Calculated properties

Compound  Space group  Case  Functional  Remark  Compression modulus [GPa]
PtPdSe4  Pca2_1, orthorhombic  2 + 2 superlattice  PET-OMAD-S (machine-learned potential)  -  102
HgCdOTe  P-4, tetragonal  2 + 2 superlattice  SevenNet-l3i5 (machine-learned potential)  doubtful: it relaxed to a cell whose proportions differ from the given one's by over 8%  59
InTi3Zr3Hf  P-6m2, hexagonal  1 + 1 superlattice  PET-OMat-S (machine-learned potential)  -  92
Mo2Ni3Pt3  R-3m  1 + 1 superlattice  SevenNet-l3i5 (machine-learned potential)  -  238
Ru2MoW  P4/mmm, tetragonal  -  PET-OMat-S (machine-learned potential)  -  275
AlTi2HfN  Cmcm, orthorhombic  -  PET-OMat-S (machine-learned potential)  -  140
Cu2AgI2Br2  P-42m, tetragonal  2 + 2 superlattice  PET-MAD-S 1.6 (machine-learned potential)  -  21
Mn2Nb5Ta5  Pmmm, orthorhombic  1 + 1 superlattice  SevenNet-l3i5 (machine-learned potential)  -  191
Ti2Si  P4/nmm, tetragonal  -  HSE06  -  143
Fe6ScAlN  P4mm  1 + 1 superlattice  MACE-MPA-0 (machine-learned potential)  doubtful: it relaxed to a cell whose proportions differ from the given one's by over 8%  154
BiLuYO2  Cmmm, orthorhombic  1 + 1 superlattice  MACE-MPA-0 (machine-learned potential)  -  65
Ag4Y2AlLa  P4/mmm, tetragonal  1 + 1 superlattice  PET-OMat-S (machine-learned potential)  -  59
GaAlFe4Ti2  P4/mmm, tetragonal  1 + 1 superlattice  PET-OMat-S (machine-learned potential)  -  149
AuAg  Pmma, orthorhombic  1 + 1 superlattice  HSE06  -  115
GaCo2Ge  Fm-3m, cubic  -  PET-OMat-S (machine-learned potential)  -  156
W6MoNb  Pmmm, orthorhombic  1 + 1 superlattice  PET-OMat-S (machine-learned potential)  -  273
Mo2FeCoIr4  Pmmm  1 + 1 superlattice  MACE-MPA-0 (machine-learned potential)  -  307
Pt2IrMn  P4/mmm, tetragonal  -  r2SCAN  not the ground state  249
Sr2AlInBi4  Pmma  2 + 2 superlattice  PBEsol  -  43
K6OSeS  P-3m1, trigonal  2 + 2 superlattice  MACE-MPA-0 (machine-learned potential)  -  21
Ga2AlAuLa  Imm2, orthorhombic  -  MACE-MPA-0 (machine-learned potential)  -  78
CuFeNiCo  Pmm2, orthorhombic  1 + 1 superlattice  EAM (force field)  -  140
GaFe2Ge  Fm-3m, cubic  -  MACE-MPA-0 (machine-learned potential)  -  140
RhTa  P4/mmm, tetragonal  -  SevenNet-l3i5 (machine-learned potential)  -  243
TaNbRu2Co2Pt2  Pmmm  1 + 1 superlattice  MACE-MPA-0 (machine-learned potential)  -  273
Sr2SbBr  R-3m  -  PET-OMat-S (machine-learned potential)  -  21
Sr2Ag2Bi2Se3S3  P-1  2 + 2 superlattice  SevenNet-0+D3(BJ) (machine-learned potential)  -  45
TaFe2Ni2Zn  Imm2  1 + 1 superlattice  PBEsol  -  201
Cr4AsP  P4/mmm, tetragonal  1 + 1 superlattice  PBEsol  not the ground state  167
TiHfZr2Si4  Pm, monoclinic  1 + 1 superlattice  PET-MAD-S 1.6 (machine-learned potential)  -  134
GdCsSeS  P2/c, monoclinic  2 + 2 superlattice  MACE-MPA-0+D3(BJ) (machine-learned potential)  -  38
TiZrSi  P4/nmm, tetragonal  1 + 1 superlattice  HSE06  -  122